DFT (r2SCAN) predicts that Ti7FeIn4N4 (P-3m1) (middle impurity pair) has a shortest Fe–Fe distance of 4.204 angstrom.
MS2 gives YbNi2As2 (Fmmm) a density of states N(E) averaged over approximately E_F ± 0.4 eV of 0.538 states/eV per atom.
DFT (r2SCAN) gives Au substituting for Pt (7-fold site) in SrPt3Si2 (P63/mmc) (1 in 18) a substitutional energy of 1.15 eV.
DFT-PBEsol gives neutral Pd on the Te site (Pd_Te) in Pd3Te2 (R32) (supercell of 35 atoms, under palladium-rich conditions) an energy of formation of 1.96 eV.
DFT-PBEsol predicts that CsSnBiI6 (P-31c) has a direction-averaged hole mass m_h (harmonic mean) of 6.183 mₑ.
hybrid DFT (HSE06) gives AgAl (P63/m) a calculated electronic band gap of 0.00 eV.
HISS+SOC predicts that a (010) slab of LaPTe (ca. 8 Å thick, in the ordered crystal's own setting, outermost Te sites occupied by Se) has a calculated electronic band gap of 0.42 eV.
mBJ predicts that Sr2NiF6 (P-3m1) has a magnetic moment of 0.22 Bohr magnetons per atom.
DFT (LDA) predicts that a (1 1 0)-oriented surface of MgC2 (magnesium dicarbide) (P42/mnm) (5.5 Å thick film) has a conduction band minimum below the vacuum level of 3.53 eV.
DFT (r2SCAN) gives Ta substituting for Sc (13-fold site) in Sc3Ge2 (R-3) (1 in 18) a lattice parameter along the a axis of 8.010 angstrom, a c-axis lattice parameter of 16.72 angstrom, an average of the 13 shortest interatomic distances from the doping site of 3.041 angstrom and an atomic volume change ΔΩ/Ω_0 of -1.304 %.
DFT (r2SCAN) gives Ba2UMnS5O (I4mm) (remark: doubtful) a maximum zone-centre phonon frequency ω_max of the modelled cell of 609.1 1/cm.
DFT-PBEsol predicts that the (010) surface of AgInSeTe (Cc) (13.3 Å film) has a conduction band minimum below the vacuum level of 4.51 eV.
hybrid DFT (HSE06) gives the neutral H interstitial (H_i) in HfGeO4 (hafnium germanate) (I41/amd) (36-atom supercell) a calculated largest eigenvalue gap in the neighborhood of the Fermi level of 3.391 eV, a calculated gap between the highest occupied and lowest unoccupied levels of 1.817 eV, a total magnetic moment per cell of 1 Bohr magnetons and a maximum atom-resolved spin moment of 0.157 Bohr magnetons.
r2SCAN+D3(BJ) predicts that BiScTe3 (R3m) has a lattice parameter along the a axis of 4.239 angstrom, a c-axis lattice parameter of 30.35 angstrom, a mass density of 6.717 g/cm3, an avg. NN distance r_NN of 2.976 angstrom and an average interlayer spacing of 10.12 angstrom.
optB88-vdW predicts that BaZn2Sb2 (P-3m1) has a density of states N(E) averaged over approximately E_F ± 0.2 eV of 0.050 states/eV per atom.
r2SCAN+rVV10 predicts that Cr on the Mo site (Cr_Mo) in Ti2WMoTe8 (Pmm2) (1 out of 4) has a density of states N(E) averaged over approximately E_F ± 0.4 eV of 0.594 states/eV per atom, a spin polarization near the Fermi level of -2.20 %, a total magnetic moment per cell of 2.908 Bohr magnetons and a maximum atom-resolved spin moment of 3.107 Bohr magnetons.